{"formula": "BaPt2Ga4", "sg": "No. 71", "xc": "r²SCAN", "Eliashberg coupling constant λ": 0.39, "relative contribution of the three lowest phonon branches to λ [%]": 32, "superconducting critical temperature Tc [K]": 0.19, "anisotropic superconducting transition temperature [K]": 0.21, "McMillan superconducting critical temperature [K]": 0.22, "Allen–Dynes Tc [K]": 0.23}
{"formula": "BaIn2Si3O10", "sg": "No. 11", "xc": "r²SCAN", "1D u_rms(Ba) at 298 K [Å]": 0.085, "1D u_rms(In) at 298 K [Å]": 0.069, "1D u_rms(Si) at 298 K [Å]": 0.066, "1D u_rms(O) at 298 K [Å]": 0.089}
{"formula": "sodium silicide (NaSi)", "sg": "No. 15", "xc": "r2SCAN + SOC", "σ/τ (undoped, 900 K) [×10¹⁸ per Ω m s]": 0.0018}
{"formula": "Bi6FeNb3O18", "sg": "P1", "xc": "r2SCAN+U and HSE06", "remark": "signs depend on the cell's orientation", "d11 [pC/N]": 1.0, "d12 [pC/N]": -4.0, "d13 [pC/N]": 9.4, "d14 [pC/N]": -7.5, "d15 [pC/N]": -5.9, "d16 [pC/N]": -92.5}